* α-cristobalite SiO2(101) with 2.4 OSiMe3 and 2.4 OH per nm², recoil ejection of H from the surface, T = 0 K, cell area A = 1.63 nm², E_recoil = 5.152 eV, outward and ⊥ surface, outermost H bound to 1 surface C, single trajectory: r2SCAN molecular dynamics kinetic energy of the H along the normal (at 1.83 fs) 3.36 eV, kinetic energy of the H along the normal (at 4.37 fs) 1.35 eV, kinetic energy of the H along the normal (at 8.33 fs) 0.56 eV, kinetic energy of the H along the normal (at 13.99 fs) 0.30 eV, kinetic energy of the H along the normal (at 20.91 fs) 0.24 eV